SrLuMgGa2Se6F [P312, No. 149], (11-24) slab; r2SCAN+rVV10; surface energy σ 0.6 J/m²